Within DFT-LDA, lanthanum yttrium oxide (LaYO3) (C2/m) (remark: doubtful: the cell and its end members may not have kept one structure) is found to have an energy of mixing from La2O3 and Y2O3 in the P-3m1 structure of 27.75 meV/atom.